Calculated properties

| Formula | Symmetry | Case | Theory | Remark | Result |
|---|---|---|---|---|---|
| AgBrCl | - | neutral Br<sub>Cl</sub> in a sheet, calculated in a cell of 36 atoms | PBEsol | - | electronic density of states near the Fermi level (within about 0.4 eV) 0.744 states/eV per atom |
| Ag3Al5 | P2/m | neutral Ag-on-Al antisite (next to 4 Ag and 8 Al), 32-atom cell | HSE12s | - | electronic density of states near the Fermi level (within about 0.4 eV) 0.276 states/eV per atom |
| NiPtFe<sub>3</sub>Mn<sub>3</sub> | P4mm | neutral Fe<sub>Ni</sub>, calculated in a cell of 32 atoms | PBEsol | doubtful | electronic density of states near the Fermi level (within about 0.4 eV) 1.256 states/eV per atom; spin polarization around the Fermi energy 0.12 %; net spin magnetic moment per cell 22.05 μB; max. atomic spin moment m<sub>s</sub> 2.050 μB |
| BaRhAl6 | P4/mmm | Tl substituting for Al (next to 5 Al), 1 in 24 | LDA | - | electronic density of states near the Fermi level (within about 0.4 eV) 0.383 states/eV per atom |
| Cu<sub>2</sub>AgPd<sub>3</sub> | P4/mmm | - | HSE06 | - | electronic density of states near the Fermi level (within about 0.4 eV) 0.369 states/eV per atom |
| SnVW<sub>2</sub>S<sub>8</sub> | Imm2 | - | r2SCAN+rVV10 | - | electronic density of states near the Fermi level (within about 0.4 eV) 0.211 states/eV per atom; spin polarization around the Fermi energy 34.11 %; max. atomic spin moment m<sub>s</sub> 1.248 μB |
| RhPd<sub>3</sub>Ca<sub>2</sub>Ge<sub>2</sub>P<sub>2</sub> | C2 | - | BEEF-vdW | - | electronic density of states near the Fermi level (within about 0.4 eV) 0.547 states/eV per atom; ΔE<sub>mix</sub> vs. I4mm CaRh<sub>2</sub>GeP and I4mm CaPd<sub>2</sub>GeP 19.82 meV atom⁻¹ |
| Ru<sub>3</sub>GdB<sub>2</sub> | P6/mmm | neutral Va<sub>Gd</sub>, calculated in a cell of 36 atoms | PBEsol | - | electronic density of states near the Fermi level (within about 0.4 eV) 0.826 states/eV per atom; spin polarization around the Fermi energy 4.80 %; net spin magnetic moment per cell 33.17 μB; max. atomic spin moment m<sub>s</sub> 7.003 μB |
| AlCoNb | Amm2 | neutral Va<sub>Co</sub> (site 1 of 3), calculated in a cell of 36 atoms | r2SCAN | - | electronic density of states near the Fermi level (within about 0.4 eV) 0.903 states/eV per atom |
| Al<sub>3</sub>ZnBa | I4mm | neutral Va<sub>Al</sub> (4-fold site), calculated in a cell of 45 atoms | HSE06 | - | electronic density of states near the Fermi level (within about 0.4 eV) 0.293 states/eV per atom |
| Pd<sub>7</sub>Co | Fm-3m | - | HSE06 | - | electronic density of states near the Fermi level (within about 0.4 eV) 0.484 states/eV per atom; spin polarization around the Fermi energy -64.07 %; max. atomic spin moment m<sub>s</sub> 2.598 μB |
| GaIr<sub>2</sub>Ti | P4/mmm | Sc<sub>Ti</sub>, 1 in every 8 substituted | r2SCAN | - | electronic density of states near the Fermi level (within about 0.4 eV) 0.372 states/eV per atom |
| SnAu<sub>4</sub>Ca<sub>3</sub> | R-3m | In<sub>Au</sub> (14-fold site), 1 in every 16 substituted | LDA | - | electronic density of states near the Fermi level (within about 0.4 eV) 0.408 states/eV per atom |
| La2AgCu3As4 | C222 | Ge substituting for As (site 2 of 3), 1 in 12 | HSE06 | - | electronic density of states near the Fermi level (within about 0.4 eV) 0.137 states/eV per atom |
| Al<sub>3</sub>Cu<sub>2</sub>NiIr<sub>2</sub> | Cmm2 | neutral Va<sub>Cu</sub>, calculated in a cell of 32 atoms | r2SCAN | - | electronic density of states near the Fermi level (within about 0.4 eV) 0.483 states/eV per atom |
| Ag<sub>4</sub>NdLa<sub>2</sub>Mg<sub>4</sub> | Immm | - | PBEsol | - | electronic density of states near the Fermi level (within about 0.4 eV) 1.284 states/eV per atom; spin polarization around the Fermi energy 41.26 %; max. atomic spin moment m<sub>s</sub> 3.258 μB |
| BaMo6Te8 | R-3 | neutral Te vacancy (4-fold site), 30-atom cell | HSE06 | doubtful: the average over energy may be far from the value at the Fermi level itself, and can even change the other way | electronic density of states near the Fermi level (within about 0.4 eV) 0.271 states/eV per atom |
| Cr | Pm-3n | V substituting for Cr (14-fold site), 1 in 32 | PBEsol | - | electronic density of states near the Fermi level (within about 0.4 eV) 0.795 states/eV per atom |
| SnAgAu<sub>6</sub> | P-6m2 | - | HISS | - | electronic density of states near the Fermi level (within about 0.4 eV) 0.216 states/eV per atom |
| Li<sub>2</sub>Pt<sub>2</sub>La<sub>4</sub>In<sub>7</sub>Mg | P1 | - | HSE06 | - | electronic density of states near the Fermi level (within about 0.4 eV) 0.516 states/eV per atom |
| IrBaGe<sub>3</sub> | I4mm | - | r2SCAN+rVV10 | - | electronic density of states near the Fermi level (within about 0.4 eV) 0.372 states/eV per atom |
| AuSr<sub>6</sub>N | C2/m | neutral Va<sub>Sr</sub> (9-fold site), calculated in a cell of 32 atoms | SOGGA | - | electronic density of states near the Fermi level (within about 0.4 eV) 0.802 states/eV per atom |
| AlNb<sub>4</sub>C<sub>2</sub>As | P-6m2 | neutral As<sub>Nb</sub> (site 2 of 2), calculated in a cell of 32 atoms | rev-vdW-DF2 | - | electronic density of states near the Fermi level (within about 0.4 eV) 0.400 states/eV per atom |
| CuTi<sub>3</sub> | Pm-3n | neutral C<sub>i</sub>, calculated in a cell of 32 atoms | HSE06 | - | electronic density of states near the Fermi level (within about 0.4 eV) 0.669 states/eV per atom |
| HfV3O8 | Pmmm | In substituting for V (site 1 of 3), 1 in 9 | optPBE-vdW | - | electronic density of states near the Fermi level (within about 0.4 eV) 0.486 states/eV per atom; spin polarization around the Fermi energy 93.72 %; net spin magnetic moment per cell 7 μB; max. atomic spin moment m<sub>s</sub> 1.113 μB |
| Ru3IrNiAl5 | P4mm | Au substituting for Ni, 1 in 4 | LDA | - | electronic density of states near the Fermi level (within about 0.4 eV) 0.470 states/eV per atom |
| La<sub>2</sub>Pd<sub>6</sub>BSn | C2/m | neutral La<sub>i</sub>, calculated in a cell of 30 atoms | HISS | - | electronic density of states near the Fermi level (within about 0.4 eV) 0.320 states/eV per atom |
| Ni<sub>3</sub>Pd<sub>2</sub>PtFe<sub>4</sub> | P4mm | Cr<sub>Fe</sub> (site 4 of 4), doped with 25% chromium | MS-B86bl | - | electronic density of states near the Fermi level (within about 0.4 eV) 0.862 states/eV per atom; spin polarization around the Fermi energy -22.54 %; net spin magnetic moment per cell 13.1 μB; max. atomic spin moment m<sub>s</sub> 3.040 μB |
| Al<sub>2</sub>Pt<sub>3</sub>La | Cmcm | - | revTPSS | - | electronic density of states near the Fermi level (within about 0.4 eV) 0.453 states/eV per atom |
| In<sub>5</sub>PtCa | P4/mmm | Fe<sub>Pt</sub>, 1 in every 4 substituted | HSE06 | - | electronic density of states near the Fermi level (within about 0.4 eV) 0.322 states/eV per atom; spin polarization around the Fermi energy -4.03 %; net spin magnetic moment per cell 2.517 μB; max. atomic spin moment m<sub>s</sub> 3.000 μB |
| germanium telluride | R-3m | - | SCAN+rVV10 | - | electronic density of states near the Fermi level (within about 0.4 eV) 0.093 states/eV per atom |
| Zn<sub>6</sub>CuMn | P4/mmm | Cr<sub>Mn</sub>, 1 in every 4 substituted | PBEsol | - | electronic density of states near the Fermi level (within about 0.4 eV) 0.390 states/eV per atom; spin polarization around the Fermi energy -19.42 %; max. atomic spin moment m<sub>s</sub> 3.000 μB |